Formula	System	Functional	Remark	Emission peak energy for radiative electron capture in charge state -1 [eV]
tetragonal perovskite BaO₃Ti	substitutional copper impurity at the titanium site (Cu_Ti)	r2SCAN with HSE06 band edges	the perfect host is probably unstable at 0 K; such peaks were too low in GaN; this method missed its lab check on levels	1.24